First-principles data

- InP, platinum-on-indium substitution, charge +1, spin 1, about Cs symmetry, nucleus: In with 4 P at 2.55 to 2.61 Å, 4.17 Å from the atom with the most spin: DD-PBE0 on HSE06 geometries (remark: the ground state is unsure; the isotropic part lacks core polarization) isotropic ¹¹⁵In hyperfine coupling a 58.9 MHz, axial ¹¹⁵In hyperfine coupling b (A∥ = a + 2b) 6.48 MHz
- diamond cubic Si in Fd-3m, Bi on Si's site next to interstitial Si, net spin 1 μB at charge +2 and 0 μB at charge +1, in a metastable form at charge +1: r²SCAN + one-dimensional multiphonon theory with HSE06 coupling (remark: one charge is never the lowest (negative U); it has rearranged away from the named sites; the pair isn't bound at some charges; such values missed their lab check badly, and real capture can be far faster) direct multiphonon capture cross-section at 300 K (hole capture at charge +1) 7.2e-17 cm²
- InAlP2 (space group P-4m2) in which Cd replaces 3.12% of the Al atoms (3.4×10²⁰ cm⁻³), ordered alloy supercell, periodic charge-neutral doping, pristine r2SCAN lattice constants: r²SCAN (remark: not checked against measurements) mean linear lattice strain if the cell were freed 0.115 %, lattice strain along c if the cell were freed 0.126 %, lattice strain perpendicular to c if the cell were freed 0.109 %, linear lattice strain per dopant density 3.37 Å³, calculated change in the band gap from the dopants' lattice strain alone 0.005 eV
- polar orthorhombic (Pca21) Hf0.5Zr0.5O2 with Sr on 3.12% of the cation sites and compensating vacancies on 1.56% of the O sites, (111) film at -3% biaxial strain, one quasi-random Zr16Hf15SrO63 cell, uniform polarization reversal with oxygen crossing the cation planes, through Pbcm: r²SCAN+rVV10 (remark: this method missed its lab check; real films switch at far lower fields) intrinsic coercive field from the path's steepest slope (forward) 14.9 MV/cm, intrinsic coercive field from the path's steepest slope (backward) 18.3 MV/cm